According to binary-encounter-Bethe (BEB) theory on G0W0 levels//ωB97X-D3(BJ), gaseous SnMe(OMe)3 (name: trimethoxo(methyl)tin) (remark: not checked against measurements) has a total electron-impact ionization cross section at 100 eV of 20.9 Å², a total electron-impact ionization cross section at 200 eV of 16.9 Å², a total electron-impact ionization cross section at 500 eV of 10.1 Å² and a total electron-impact ionization cross section at 1000 eV of 6.14 Å².

According to binary-encounter-Bethe (BEB) theory on G0W0 levels//ωB97X-D3(BJ), gaseous PH2(OEt) (name: ethoxyphosphine) (remark: not checked against measurements) has a total electron-impact ionization cross section at 100 eV of 11.4 Å², a total electron-impact ionization cross section at 200 eV of 9.01 Å², a total electron-impact ionization cross section at 500 eV of 5.27 Å² and a total electron-impact ionization cross section at 1000 eV of 3.19 Å².

According to binary-encounter-Bethe (BEB) theory on G0W0 levels//ωB97X-D3(BJ), gaseous InF3(SMe2) (name: (dimethyl sulfide)trifluoroindium) (remark: not checked against measurements) has a total electron-impact ionization cross section at 100 eV of 16.5 Å², a total electron-impact ionization cross section at 200 eV of 14.2 Å², a total electron-impact ionization cross section at 500 eV of 8.96 Å² and a total electron-impact ionization cross section at 1000 eV of 5.61 Å².

According to binary-encounter-Bethe (BEB) theory on G0W0 levels//ωB97X-D3(BJ), gaseous GaH(OMe)2 (name: hydridodimethoxogallium) (remark: not checked against measurements) has a total electron-impact ionization cross section at 100 eV of 12.9 Å², a total electron-impact ionization cross section at 200 eV of 10.8 Å², a total electron-impact ionization cross section at 500 eV of 6.76 Å² and a total electron-impact ionization cross section at 1000 eV of 4.25 Å².

According to binary-encounter-Bethe (BEB) theory on G0W0 levels//ωB97X-D3(BJ), gaseous AlH3(NH3) (name: amminetrihydridoaluminium) (remark: not checked against measurements) has a total electron-impact ionization cross section at 100 eV of 7.31 Å², a total electron-impact ionization cross section at 200 eV of 5.48 Å², a total electron-impact ionization cross section at 500 eV of 3.08 Å² and a total electron-impact ionization cross section at 1000 eV of 1.84 Å².

At the binary-encounter-Bethe (BEB) theory on G0W0 levels//ωB97X-D3(BJ) level, gaseous ScOBr (name: bromooxoscandium) (remark: not checked against measurements) shows a total electron-impact ionization cross section at 100 eV of 9.88 Å², a total electron-impact ionization cross section at 200 eV of 7.79 Å², a total electron-impact ionization cross section at 500 eV of 4.57 Å² and a total electron-impact ionization cross section at 1000 eV of 2.77 Å².

At the binary-encounter-Bethe (BEB) theory on G0W0 levels//ωB97X-D3(BJ) level, gaseous InBr3(SMe2) (name: tribromo(dimethyl sulfide)indium) (remark: not checked against measurements) shows a total electron-impact ionization cross section at 100 eV of 25.2 Å², a total electron-impact ionization cross section at 200 eV of 19.4 Å², a total electron-impact ionization cross section at 500 eV of 11.2 Å² and a total electron-impact ionization cross section at 1000 eV of 6.75 Å².

According to binary-encounter-Bethe (BEB) theory on G0W0 levels//ωB97X-D3(BJ), gaseous SbOCl3 (name: trichlorooxoantimony) (remark: not checked against measurements) has a total electron-impact ionization cross section at 100 eV of 14.4 Å², a total electron-impact ionization cross section at 200 eV of 11.3 Å², a total electron-impact ionization cross section at 500 eV of 6.52 Å² and a total electron-impact ionization cross section at 1000 eV of 3.93 Å².